First-principles data

[r2SCAN] a-Ga2O3, O atom (bonded to 3 Ga; 2.72 Å from the defect) at an O vacancy (charge +2; the missing O was bonded to 2 Ga; nearest metals Ga at 2.5 Å, Ga at 2.9 Å, Ga at 3.2 Å, Ga at 3.4 Å and Ga at 3.6 Å) (remark: not checked against measurements; a learned potential made the glass; includes a lasting rearrangement of the glass; without the cell's charged background, about 0.2 eV higher per unit of positive charge; with the core hole its sign may differ): initial-state O 1s binding-energy shift (relative to its element's mean in the defect-free film) = 0.98 eV, initial-state O 1s binding-energy shift (relative to the same atom without the defect) = 0.18 eV
[r2SCAN] amorphous InGaZnO_x (In/Ga/Zn molar ratio 1/3/6), O atom (bonded to 1 Ga and 3 Zn; 3.22 Å from the defect) at an O vacancy with one H 2.3 Å away (charge -1; as H on metal; the missing O was bonded to 1 Ga and 3 Zn; the metals nearest to the vacant site are Ga at 1.5 Å, Zn at 1.7 Å, Zn at 1.7 Å, Zn at 2.6 Å and In at 3.4 Å) (remark: not checked against measurements; a learned potential made the glass; metals trap two of the electrons, and in HSE06 such forms are almost never as stable as charge +1; without the cell's charged background, about 0.2 eV higher per unit of positive charge; with the core hole its sign may differ): initial-state O 1s binding-energy shift (relative to its element's mean in the defect-free film) = 0.33 eV, initial-state O 1s binding-energy shift (relative to the same atom without the defect) = 0.03 eV
[r2SCAN] amorphous indium zinc oxide with an atomic In:Zn ratio of 1:3, O atom (bonded to 2 In and 2 Zn; 3.72 Å from the defect) at interstitial H (charge -1; as H on metal; nearest metals Zn at 1.6 Å, Zn at 1.7 Å, Zn at 2.0 Å, Zn at 2.6 Å and Zn at 3.4 Å) (remark: not checked against measurements; a learned potential made the glass; usually not the lowest form at this charge; without the cell's charged background, about 0.2 eV higher per unit of positive charge; with the core hole its sign may differ): initial-state O 1s binding-energy shift (relative to its element's mean in the defect-free film) = 0.02 eV, initial-state O 1s binding-energy shift (relative to the same atom without the defect) = -0.03 eV
[r2SCAN] amorphous InGaZnO_x (In/Ga/Zn molar ratio 1/4/1), O atom (bonded to 1 In and 2 Ga; 1.81 Å from the defect) at an O vacancy (charge 0; the missing O was bonded to 3 Ga; nearest metals Ga at 2.2 Å, Ga at 2.3 Å, Ga at 2.3 Å, Zn at 2.8 Å and Ga at 3.1 Å) (remark: not checked against measurements; a learned potential made the glass; includes a lasting rearrangement of the glass; with the core hole its sign may differ): initial-state O 1s binding-energy shift (relative to its element's mean in the defect-free film) = 0.26 eV, initial-state O 1s binding-energy shift (relative to the same atom without the defect) = 0.36 eV
[r2SCAN] amorphous indium zinc oxide with an atomic In:Zn ratio of 1:5, O atom (bonded to 1 In and 4 Zn; to 4 Zn without the defect; 3.75 Å from the defect) at an O vacancy holding two H (charge +2; as one H on metal and a hydroxyl; the missing O was bonded to 2 In and 2 Zn; nearest metals Zn at 1.8 Å, In at 2.4 Å, In at 2.4 Å, Zn at 2.8 Å and Zn at 3.6 Å) (remark: not checked against measurements; a learned potential made the glass; without the cell's charged background, about 0.2 eV higher per unit of positive charge; with the core hole its sign may differ): initial-state O 1s binding-energy shift (relative to its element's mean in the defect-free film) = 0.06 eV, initial-state O 1s binding-energy shift (relative to the same atom without the defect) = 0.10 eV
[r2SCAN] amorphous In-Ga-Zn oxide (In:Ga:Zn = 1:1:2), O atom (bonded to 1 In, 1 Ga and 2 Zn; 2.64 Å from the defect) at an O vacancy holding one H (charge -1; as H on metal; the missing O was bonded to 2 In and 2 Zn; nearest metals Zn at 1.7 Å, Zn at 2.0 Å, In at 2.1 Å, In at 2.1 Å and In at 3.1 Å) (remark: not checked against measurements; a learned potential made the glass; it may ionize in a larger cell; metals trap two of the electrons, and in HSE06 such forms are almost never as stable as charge +1; without the cell's charged background, about 0.2 eV higher per unit of positive charge; with the core hole its sign may differ): initial-state O 1s binding-energy shift (relative to its element's mean in the defect-free film) = 0.50 eV, initial-state O 1s binding-energy shift (relative to the same atom without the defect) = 0.14 eV
[r2SCAN] a-In2O3, O atom (of a hydroxyl; neighbours In at 2.21 Å (which has 5 O), In at 2.30 Å (5 O), In at 2.37 Å (6 O); H at 0.988 Å; 0.99 Å from the defect) at interstitial H (charge -1; as a hydroxyl; nearest metals In at 2.3 Å, In at 2.6 Å, In at 2.7 Å, In at 2.9 Å and In at 3.0 Å) (remark: not checked against measurements; a learned potential made the glass; metals trap two of the electrons, and in HSE06 such forms are almost never as stable as charge +1; includes a lasting rearrangement of the glass; without the cell's charged background, about 0.2 eV higher per unit of positive charge; with the core hole its sign may differ): initial-state O 1s binding-energy shift (relative to its element's mean in the defect-free film) = 0.68 eV, initial-state O 1s binding-energy shift (relative to the same atom without the defect) = 0.93 eV
[r2SCAN] amorphous In-Ga oxide (In:Ga = 1:1), O atom (bonded to 1 In and 2 Ga; 3.92 Å from the defect) at an O vacancy holding one H (charge -1; as H on metal; the missing O was bonded to 1 In and 3 Ga; nearest metals In at 1.5 Å, Ga at 1.7 Å, Ga at 2.1 Å, Ga at 2.7 Å and Ga at 3.0 Å) (remark: not checked against measurements; a learned potential made the glass; metals trap two of the electrons, and in HSE06 such forms are almost never as stable as charge +1; includes a lasting rearrangement of the glass; without the cell's charged background, about 0.2 eV higher per unit of positive charge; with the core hole its sign may differ): initial-state O 1s binding-energy shift (relative to its element's mean in the defect-free film) = 0.00 eV, initial-state O 1s binding-energy shift (relative to the same atom without the defect) = -0.01 eV